First-principles data

Compound, Functional, Remark, ΔEr (each adsorbed species calculated separately) [eV]
surface reaction CC(O)CCHO(ads) + O(ads) → CC(O)CCO(ads) + OH(ads) on Ir(100), r2SCAN+rVV10//rev-vdW-DF2, not checked against measurements, 0.21